HSEsol predicts that RbK4CuSb2(11-20) (R-3m, No. 166) (11.8 Å film) has an electron affinity of 1.93 eV.